Computed values

| crystal | space group | method | remark | mean atomic volume [Å^3/atom] |
|---|---|---|---|---|
| intermetallic Co3Ni | Pm-3m | HISS | doubtful: the cell isn't fully relaxed | 11.8 |